Calculated properties

LuMgPd$_{2}$ (P4/mmm, No. 123), wavelength: 633, thickness: 10 / PBEsol / mean absorption of a small sphere in water from 700 to 1350 nm 5.8 μm² per μm³ / mean ε2 of the transitions between bands from 800 to 2500 nm 24.2
CaBeAs$_{2}$ (I4/mmm, No. 139) / r2SCAN / mean absorption of a small sphere in water from 700 to 1350 nm 5.4 μm² per μm³ / mean absorption of a small sphere in water from 400 to 700 nm 20.2 μm² per μm³